Simulation summary

DFT (r2SCAN) predicts that GaPtTi (space group P6<sub>3</sub>/mmc) has a total magnetic moment per atom of 0.00 Bohr magnetons per atom.
PBE0 gives Hf<sub>4</sub>CaN<sub>6</sub> (space group Cmcm) a total magnetic moment per atom of 0.00 Bohr magnetons per atom.
DFT (r2SCAN) gives Ga<sub>3</sub>Se<sub>4</sub> (space group Fd-3m) a total magnetic moment per atom of 0.00 Bohr magnetons per atom.
HSE06+D3 predicts that Bi2TeS2 (space group R3m) has a total magnetic moment per atom of 0.00 Bohr magnetons per atom.
rev-vdW-DF2 gives Pr<sub>4</sub>Pb<sub>2</sub>Cl<sub>3</sub> (space group P-3m1) (remark: 4f moments left out) a total magnetic moment per atom of 0.00 Bohr magnetons per atom.
r²SCAN+rVV10 predicts that ZnNd<sub>5</sub>Se<sub>4</sub> (space group I4/m) (remark: 4f moments left out) has a total magnetic moment per atom of 0.00 Bohr magnetons per atom.
DFT (r2SCAN) predicts that Zn<sub>3</sub>Rh<sub>4</sub>As (space group Im-3m) has a total magnetic moment per atom of 0.00 Bohr magnetons per atom.
r²SCAN+U predicts that MnZnTeO<sub>6</sub> (space group P4<sub>2</sub>nm) has a total magnetic moment per atom of 0.33 Bohr magnetons per atom.